Computed values

compound  space group  system  method  remark  result
ordered Hf$_{1.5}$Zr$_{0.5}$C  Pm  +2% [010] uniaxial strain, lateral dimensions fixed  r2SCAN meta-GGA  -  ⟨d$_{NN}$⟩ 2.267 Å; minimum first-shell distance around Zr 2.314 Å; longest Zr–X distance (X = first-shell neighbor) 2.322 Å
NaHTe  P4/nmm  -  DFT-LDA  -  k (193 nm) 1.821
HfTa$_{2}$VS$_{8}$  P2/m  -  HSE03  -  calculated band-gap energy 0.00 eV
La$_{2}$MnO$_{4}$  Cmce  in the unit cell of La$_{2}$CuO$_{4}$  GGA-PBEsol  -  N(E) within ~0.4 eV of E$_{F}$ 0.296 states/eV per atom; degree of spin polarisation around E$_{F}$ -54.74 %; maximum local spin moment 3.215 μ_B
LaYMnRh$_{2}$  Imm2  -  optPBE-vdW  -  net magnetization 0.75 μ_B/atom
InCuTiCl$_{6}$  P312  -  GGA-PBEsol  without LO-TO splitting  highest-frequency Γ mode without LO–TO splitting 294 cm^-1
silica (SiO$_{2}$)  Ama2  at 12 GPa  HSE06 hybrid DFT  -  longest O–X distance (X = first-shell neighbor) 1.607 Å; dilatation ΔV/V -24.78 %
MnIr$_{2}$Al$_{4}$  R$\bar{3}$m  -  HSE06 hybrid DFT  -  isotropic aggregate V$_{S}$ 3.077 km/s; Debye characteristic temperature from elastic data 414.2 K